Calculated properties

We ran LAK on r2SCAN geometries on an O atom (neighbours Ga at 1.80 Å (which has 3 O), Zn at 1.98 Å (4 O), In at 2.13 Å (6 O); 2.23 Å from the defect) at an O vacancy (charge +1; the missing O was bonded to 2 In and 1 Ga; nearest metals Ga at 1.7 Å, In at 2.2 Å, In at 2.4 Å, Ga at 3.2 Å and Zn at 3.4 Å) in amorphous 3:1:2 indium-gallium-zinc oxide (remark: not checked against measurements; a learned potential made the glass; it may ionize in a larger cell; this form is never the stable one in HSE06) and found that its ¹⁷O isotropic hyperfine coupling constant is -41.3 MHz, its principal ¹⁷O hyperfine coupling constant of smallest magnitude is -30.0 MHz, its ¹⁷O hyperfine principal value (intermediate in magnitude) is -30.2 MHz and its largest-magnitude ¹⁷O A-tensor principal component is -63.7 MHz. We ran transition-state theory on HSE06-D3(BJ)//r2SCAN+rVV10 on the reaction C4H9S* + H2 → BuSH + H* at a full inhibitor layer of butanethiol (bound by BuSH + OH* → C4H9S* + H2O; 3.1 per nm²) on a-Ta₂O₅ with an OH site density of 4.7 sites/nm² (10 Pa gas pressure, 1.27 nm² cell) (remark: r2SCAN+rVV10 missed its lab check on layers' densities and losses; one patch of a glass that a learned potential made; the slab has a lower form) and found that its activation energy for reaction out of the adsorbed state from the Arrhenius equation at 250 °C is 1.17 eV, its lg(k/s⁻¹) for the reaction starting from the adsorbed state, 250 °C is -0.3, its log10 of the reverse rate constant in s⁻¹ at 250 °C is 8.7, its activation energy from the local Arrhenius slope for gaseous product desorption at 250 °C is 0.77 eV, its log10 k_des (k_des in s⁻¹) for the gaseous product at 250 °C is 10.5 and its log10 of the reaction probability per impingement at T = 250 °C is -14.3. We ran ωB97M-V//ωB97X-D3(BJ) on the gas-phase dissociation TaCl4(OiPr) → TaCl4 + OiPr (remark: not checked against measurements) and found that its bond dissociation energy (BDE) at 0 K is 4.12 eV. We ran rev-vdW-DF2 on EtSH adsorbed on bare RuAl(110) (coverage 1.00 per nm², intact) (remark: the same calculation in r2SCAN+rVV10 missed its lab check; at best metastable, as a reacted form is lower in r2SCAN+rVV10) and found that its adsorption energy, defined as E(adsorbate/surface) − E(surface) − E(free adsorbate) is -1.64 eV. When wurtzite-type AlN with magnesium substituted on 8.33% and tantalum on 4.17% of the cation sites (zero external stress, random alloy modelled by one Al₄₂Mg₄Ta₂N₄₈ SQS) is calculated with PBEsol (remark: the same calculation in HSE06 missed its lab check), the calculated band gap (counting any defect levels) is 2.92 eV. We ran rev-vdW-DF2 with HSE06 band edges on a Ni interstitial defect in FeSi-type ruthenium monosilicide (P2₁3) (chemical potentials referenced to the elemental phases) (remark: an unsure finite-size correction; a lower state may be missing; not checked against measurements) and found that its formation energy for E_F in the middle of the band gap is 2.80 eV and its stable charge state q at midgap E_F is 0.00 e. When gaseous IrCp(py) (name: (cyclopentadienyl)(pyridine)iridium) is calculated with binary-encounter-Bethe (BEB) theory on Hartree-Fock orbitals with an ωB97M-V threshold (remark: not checked against measurements; Hartree-Fock's electronic state may differ from DFT's), the total electron impact ionisation cross-section at 50 eV is 26.9 Å², the total electron impact ionisation cross-section at 70 eV is 28.6 Å², the total electron impact ionisation cross-section at 100 eV is 28.0 Å², the total electron impact ionisation cross-section at 200 eV is 22.4 Å², the total electron impact ionisation cross-section at 500 eV is 13.2 Å² and the total electron impact ionisation cross-section at 1000 eV is 8.06 Å². When Pca2₁ Hf₀.₅Zr₀.₅O₂ with 6.25% Al on cation sites, compensated by vacancies on 1.56% of O sites ((001) film, +1% biaxial strain, one Hf₁₅Zr₁₅Al₂O₆₃ SQS) is calculated with r²SCAN (remark: not checked against measurements), the a is 5.313 angstrom, the unit-cell parameter b is 5.080 angstrom and the cell length c is 5.038 angstrom.